DFT results

At the HISS level, a dangling bond on a Si atom bonded to three N, with F added, near the interface of Si₃N₄ on the polar orientations of Al₀.₂₅Ga₀.₇₅N (interface 2 between Al₀.₂₅Ga₀.₇₅N (N face, (000-1)) and amorphous Si₃N₄, 1.0 Å into the Si₃N₄) (remark: one site in one model; the glass itself may hold the carrier; a lower structure may be missing; involves a charge at which the stack's own anions bond to each other; the carrier is trapped on other atoms nearby; the same calculation in HSE06 missed its lab check) shows a transition level above valence band of Al0.25Ga0.75N (+2/+1) of 0.56 eV.

According to hybrid DFT (HSE06), a Ga dangling bond (backed by three N) with the Ga replaced by Ge, near the interface of SiO₂ on the polar faces of Al₀.₂₅Ga₀.₇₅N (in Al₀.₂₅Ga₀.₇₅N, 0.6 Å from the metal-polar Al₀.₂₅Ga₀.₇₅N(0001)/SiO₂ interface (no. 1)) (remark: one site in one model; one charge is only metastable; includes a wider rearrangement of the stack; the carrier is trapped on other atoms nearby; this method missed its lab check) has a transition level above valence band of Al0.25Ga0.75N (0/-1) of 4.01 eV.

According to TASK, Ga_Al near the Al₂O₃/Al₀.₂₅Ga₀.₇₅N(0001) interface (a-Al₂O₃/Al₀.₂₅Ga₀.₇₅N(000-1) N-face, interface 2, 1.2 Å into the a-Al₂O₃, site bonded to 1 N and 4 O) (remark: one site in one model; one charge is only metastable; the same calculation in HSE06 missed its lab check) has a transition level above valence band of Al0.25Ga0.75N (+1/0) of -0.30 eV.